## amorphous indium zinc oxide with an atomic In:Zn ratio of 2:1, Zn atom (bonded to 4 O; 3.49 Å from the defect) at interstitial H (charge -1; as a hydroxyl; nearest metals In at 2.6 Å, In at 2.8 Å, In at 2.8 Å, In at 2.8 Å and In at 3.2 Å)
HSE06 on r2SCAN geometries results
remark: such values missed their lab check; a learned potential made the glass; it may ionize in a larger cell; metals trap two of the electrons, and in HSE06 such forms are almost never as stable as charge +1; includes a lasting rearrangement of the glass
⁶⁷Zn quadrupole coupling C_Q (eQV_zz/h): 27.7 MHz

## amorphous indium zinc oxide with an atomic In:Zn ratio of 1:1, Zn atom (bonded to 4 O; 3.62 Å from the defect) at an O vacancy (charge 0; the missing O was bonded to 1 In and 2 Zn; nearest metals Zn at 1.7 Å, In at 1.8 Å, Zn at 2.3 Å, Zn at 3.4 Å and Zn at 3.5 Å)
r2SCAN meta-GGA results
remark: such values missed their lab check; a learned potential made the glass; the structure isn't a minimum in HSE06
⁶⁷Zn quadrupole coupling C_Q (eQV_zz/h): -26.7 MHz
EFG asymmetry parameter η: 0.48

## amorphous gallium zinc oxide with an atomic Ga:Zn ratio of 2:1, Zn atom (with a share of the trapped electrons; neighbours O at 1.98, 2.06 and 2.22 Å; nearest metal Ga at 2.49 Å; 3.62 Å from the defect) at an O vacancy holding one H (charge -1; as H on metal; the missing O was bonded to 2 Ga and 1 Zn; nearest metals Ga at 1.7 Å, Zn at 2.0 Å, Ga at 2.5 Å, Zn at 3.0 Å and Ga at 3.1 Å)
r2SCAN meta-GGA results
remark: such values missed their lab check; a learned potential made the glass; metals trap two of the electrons
⁶⁷Zn quadrupole coupling C_Q (eQV_zz/h): 21.9 MHz
EFG asymmetry parameter η: 0.89

## amorphous gallium zinc oxide with an atomic Ga:Zn ratio of 1:1, Zn atom (bonded to 4 O; 2.95 Å from the defect) at an O vacancy (charge +2; the missing O was bonded to 2 Ga and 1 Zn; nearest metals Zn at 2.5 Å, Ga at 2.9 Å, Ga at 2.9 Å, Zn at 2.9 Å and Ga at 3.1 Å)
HSE06 on r2SCAN geometries results
remark: such values missed their lab check; a learned potential made the glass; includes a lasting rearrangement of the glass; the sign means little, as η is near 1
⁶⁷Zn quadrupole coupling C_Q (eQV_zz/h): -24.7 MHz

## amorphous gallium zinc oxide with an atomic Ga:Zn ratio of 1:5, Zn atom (bonded to 4 O; 2.86 Å from the defect) at interstitial H (charge -1; as H on metal; nearest metals Zn at 1.8 Å, Zn at 1.8 Å, Zn at 2.6 Å, Zn at 2.8 Å and Zn at 2.8 Å)
HSE06 on r2SCAN geometries results
remark: such values missed their lab check; a learned potential made the glass; usually not the lowest form at this charge
⁶⁷Zn quadrupole coupling C_Q (eQV_zz/h): -17.7 MHz

## amorphous In-Ga-Zn oxide (In:Ga:Zn = 2:1:2), Zn atom (bonded to 5 O at 1.90 to 2.23 Å), defect-free, quenched sample 6
r2SCAN meta-GGA results
remark: such values missed their lab check; a learned potential made the glass
⁶⁷Zn quadrupole coupling C_Q (eQV_zz/h): 25.8 MHz
EFG asymmetry parameter η: 0.83

## a-InGaZnO (In:Ga:Zn = 1:4:1), Zn atom (bonded to 5 O; 3.92 Å from the defect) at an O vacancy holding one H (charge -1; as H on metal; the missing O was bonded to 1 In, 2 Ga and 1 Zn; nearest metals Ga at 1.7 Å, Zn at 2.1 Å, In at 2.3 Å, Ga at 2.6 Å and Ga at 3.4 Å)
HSE06 on r2SCAN geometries results
remark: such values missed their lab check; a learned potential made the glass; metals trap two of the electrons, and in HSE06 such forms are almost never as stable as charge +1; includes a lasting rearrangement of the glass
⁶⁷Zn quadrupole coupling C_Q (eQV_zz/h): 22.2 MHz

## a-InGaZnO (In:Ga:Zn = 3:1:1), Zn atom (neighbours O at 1.92, 1.93 and 1.98 Å; H at 1.75 Å; nearest metal Ga at 2.96 Å; 1.75 Å from the defect) at an O vacancy holding two H (charge 0; as two H on metals; the missing O was bonded to 4 In; nearest metals In at 2.1 Å, In at 2.2 Å, In at 2.4 Å, In at 2.6 Å and In at 3.8 Å)
HSE06 on r2SCAN geometries results
remark: such values missed their lab check; a learned potential made the glass; the structure isn't a minimum in HSE06
⁶⁷Zn quadrupole coupling C_Q (eQV_zz/h): 21.8 MHz
EFG asymmetry parameter η: 0.74

## amorphous indium zinc oxide with an atomic In:Zn ratio of 1:3, Zn atom (bonded to 4 O at 1.96 to 2.08 Å) (the higher in coupling of 2 such), defect-free, quenched sample 5
HSE06 on r2SCAN geometries results
remark: such values missed their lab check; a learned potential made the glass
⁶⁷Zn quadrupole coupling C_Q (eQV_zz/h): 21.5 MHz

## a-InGaZnO (In:Ga:Zn = 2:1:3), Zn atom (bonded to 4 O and 1 H; to 4 O without the defect; 1.78 Å from the defect) at interstitial H (charge -1; as H on metal; nearest metals Zn at 1.7 Å, Zn at 1.8 Å, Zn at 1.9 Å, Ga at 3.5 Å and In at 3.5 Å)
r2SCAN meta-GGA results
remark: such values missed their lab check; a learned potential made the glass; usually not the lowest form at this charge; includes a lasting rearrangement of the glass
⁶⁷Zn quadrupole coupling C_Q (eQV_zz/h): -14.6 MHz
EFG asymmetry parameter η: 0.15

## a-InGaZnO (In:Ga:Zn = 5:1:6), Zn atom (bonded to 5 O; to 4 O without the defect; 3.80 Å from the defect) at an O vacancy with one H 2.5 Å away (charge -1; as H on metal; the missing O was bonded to 2 In and 2 Zn; the metals nearest to the vacant site are In at 1.6 Å, In at 1.9 Å, In at 2.5 Å, Zn at 2.5 Å and Zn at 2.8 Å)
HSE06 on r2SCAN geometries results
remark: such values missed their lab check; a learned potential made the glass; it may ionize in a larger cell; metals trap two of the electrons, and in HSE06 such forms are almost never as stable as charge +1; includes a lasting rearrangement of the glass
⁶⁷Zn quadrupole coupling C_Q (eQV_zz/h): -23.0 MHz

## amorphous gallium zinc oxide with an atomic Ga:Zn ratio of 1:2, Zn atom (bonded to 5 O at 1.97 to 2.47 Å), defect-free, quenched sample 4
r2SCAN meta-GGA results
remark: such values missed their lab check; a learned potential made the glass
⁶⁷Zn quadrupole coupling C_Q (eQV_zz/h): 17.6 MHz
EFG asymmetry parameter η: 0.88

## a-InGaZnO (In:Ga:Zn = 1:2:1), Zn atom (neighbours O at 1.94, 1.95, 2.02 and 2.05 Å; nearest metal Ga at 2.97 Å; 2.21 Å from the defect) at interstitial H (charge +1; as a hydroxyl; nearest metals Zn at 2.2 Å, Zn at 2.6 Å, Ga at 2.7 Å, Ga at 2.8 Å and In at 2.9 Å)
HSE06 on r2SCAN geometries results
remark: such values missed their lab check; a learned potential made the glass
⁶⁷Zn quadrupole coupling C_Q (eQV_zz/h): 19.1 MHz
EFG asymmetry parameter η: 0.66

## amorphous In-Zn oxide (In:Zn = 1:5), Zn atom (neighbours O at 1.94, 1.96, 1.99 and 2.07 Å; nearest metal Zn at 2.76 Å; 2.83 Å from the defect) at interstitial H (charge +1; as a hydroxyl; nearest metals In at 2.5 Å, Zn at 2.5 Å, Zn at 2.6 Å, Zn at 2.8 Å and Zn at 2.8 Å)
HSE06 on r2SCAN geometries results
remark: such values missed their lab check; a learned potential made the glass; includes a lasting rearrangement of the glass
⁶⁷Zn quadrupole coupling C_Q (eQV_zz/h): 17.3 MHz
EFG asymmetry parameter η: 0.37

## a-InGaZnO (In:Ga:Zn = 5:1:3), Zn atom (bonded to 3 O and 1 H; to 4 O without the defect; 1.97 Å from the defect) at an O vacancy holding two H (charge +2; as one H on metal and a hydroxyl; the missing O was bonded to 2 In and 2 Zn; nearest metals In at 1.9 Å, Zn at 2.1 Å, Zn at 2.2 Å, In at 2.6 Å and Zn at 3.7 Å)
r2SCAN meta-GGA results
remark: such values missed their lab check; a learned potential made the glass
⁶⁷Zn quadrupole coupling C_Q (eQV_zz/h): 30.3 MHz
EFG asymmetry parameter η: 0.74

## amorphous indium zinc oxide with an atomic In:Zn ratio of 1:2, Zn atom (bonded to 4 O; to 3 O without the defect; 3.75 Å from the defect) at interstitial H (charge -1; as H on metal; nearest metals Zn at 1.6 Å, Zn at 1.7 Å, In at 2.8 Å, Zn at 2.8 Å and Zn at 3.3 Å)
r2SCAN meta-GGA results
remark: such values missed their lab check; a learned potential made the glass; usually not the lowest form at this charge
⁶⁷Zn quadrupole coupling C_Q (eQV_zz/h): -21.5 MHz
EFG asymmetry parameter η: 0.66

## amorphous InGaZnO4 cooled from the melt at 270 K/ps, Zn atom (bonded to 4 O; 3.52 Å from the defect) at an O vacancy with one H 4.6 Å away (charge +1; as H on metal; the missing O was bonded to 1 In and 3 Zn; the metals nearest to the vacant site are Zn at 1.9 Å, Zn at 2.3 Å, In at 2.6 Å, Zn at 2.9 Å and Ga at 3.2 Å)
LAK on r2SCAN geometries results
remark: such values missed their lab check; a learned potential made the glass; includes a lasting rearrangement of the glass
⁶⁷Zn quadrupole coupling C_Q (eQV_zz/h): -9.1 MHz

## a-InGaZnO (In:Ga:Zn = 1:1:4), Zn atom (bonded to 4 O at 1.91 to 2.14 Å), defect-free, quenched sample 6
HSE06 on r2SCAN geometries results
remark: such values missed their lab check; a learned potential made the glass
⁶⁷Zn quadrupole coupling C_Q (eQV_zz/h): -22.7 MHz

## a-InGaZnO (In:Ga:Zn = 1:1:2), Zn atom (bonded to 4 O at 1.89 to 2.08 Å), defect-free, quenched sample 8
HSE06 on r2SCAN geometries results
remark: such values missed their lab check; a learned potential made the glass
⁶⁷Zn quadrupole coupling C_Q (eQV_zz/h): 21.3 MHz

## a-InGaZnO (In:Ga:Zn = 2:3:1), Zn atom (bonded to 5 O; 3.33 Å from the defect) at an O vacancy holding one H (charge -1; as H on metal; the missing O was bonded to 1 In, 2 Ga and 1 Zn; nearest metals In at 1.6 Å, Ga at 2.0 Å, Ga at 2.1 Å, Zn at 2.7 Å and Ga at 3.5 Å)
LAK on r2SCAN geometries results
remark: such values missed their lab check; a learned potential made the glass; it may ionize in a larger cell; metals trap two of the electrons, and in HSE06 such forms are almost never as stable as charge +1
⁶⁷Zn quadrupole coupling C_Q (eQV_zz/h): 17.7 MHz

## a-InGaZnO (In:Ga:Zn = 1:3:2), Zn atom (bonded to 4 O and 1 H; to 4 O without the defect; 1.81 Å from the defect) at interstitial H (charge -1; as H on metal; nearest metals Ga at 1.8 Å, Zn at 1.8 Å, Zn at 2.8 Å, In at 2.9 Å and Ga at 3.1 Å)
r2SCAN meta-GGA results
remark: such values missed their lab check; a learned potential made the glass; usually not the lowest form at this charge
⁶⁷Zn quadrupole coupling C_Q (eQV_zz/h): -9.1 MHz
EFG asymmetry parameter η: 0.10

## amorphous indium zinc oxide with an atomic In:Zn ratio of 5:1, Zn atom (bonded to 5 O; 3.15 Å from the defect) at an O vacancy (charge 0; the missing O was bonded to 2 In and 1 Zn; nearest metals In at 1.2 Å, In at 2.1 Å, Zn at 2.2 Å, Zn at 3.1 Å and In at 3.4 Å)
HSE06 on r2SCAN geometries results
remark: such values missed their lab check; a learned potential made the glass; the sign means little, as η is near 1
⁶⁷Zn quadrupole coupling C_Q (eQV_zz/h): -9.1 MHz

## amorphous Ga-Zn oxide (Ga:Zn = 5:1), Zn atom (bonded to 4 O; 3.93 Å from the defect) at an O vacancy (charge 0; the missing O was bonded to 3 Ga; nearest metals Ga at 1.5 Å, Ga at 1.6 Å, Ga at 2.1 Å, Ga at 3.6 Å and Ga at 3.7 Å)
HSE06 on r2SCAN geometries results
remark: such values missed their lab check; a learned potential made the glass
⁶⁷Zn quadrupole coupling C_Q (eQV_zz/h): 44.1 MHz

## a-InGaZnO (In:Ga:Zn = 3:1:2), Zn atom (neighbours O at 2.01, 2.08, 2.11, 2.13, 2.18 and 2.43 Å; nearest metal Ga at 2.77 Å; 3.75 Å from the defect) at an O vacancy (charge +2; the missing O was bonded to 3 In; nearest metals In at 2.5 Å, In at 2.6 Å, In at 3.0 Å, Zn at 3.2 Å and Zn at 3.4 Å)
LAK on r2SCAN geometries results
remark: such values missed their lab check; a learned potential made the glass
⁶⁷Zn quadrupole coupling C_Q (eQV_zz/h): 14.8 MHz
EFG asymmetry parameter η: 0.64

## a-InGaZnO (In:Ga:Zn = 4:1:1), Zn atom (bonded to 4 O at 1.91 to 2.10 Å), defect-free, quenched sample 6
HSE06 on r2SCAN geometries results
remark: such values missed their lab check; a learned potential made the glass; the sign means little, as η is near 1
⁶⁷Zn quadrupole coupling C_Q (eQV_zz/h): 24.5 MHz

## a-InGaZnO (In:Ga:Zn = 3:2:1), Zn atom (bonded to 4 O; 3.49 Å from the defect) at an O vacancy holding one H (charge -1; as H on metal; the missing O was bonded to 1 In, 1 Ga and 2 Zn; nearest metals Ga at 1.8 Å, Zn at 1.8 Å, In at 2.4 Å, Zn at 2.4 Å and Ga at 2.6 Å)
r2SCAN meta-GGA results
remark: such values missed their lab check; a learned potential made the glass; it may ionize in a larger cell; metals trap two of the electrons, and in HSE06 such forms are almost never as stable as charge +1; the sign means little, as η is near 1
⁶⁷Zn quadrupole coupling C_Q (eQV_zz/h): -25.5 MHz
EFG asymmetry parameter η: 0.96